DFT results

| compound | space group | system | method | computed band gap [eV] |
|---|---|---|---|---|
| ScGaO3 | R3c | biaxial ε_∥ = -1%, (0001) plane | DFT-PBE | 3.7 |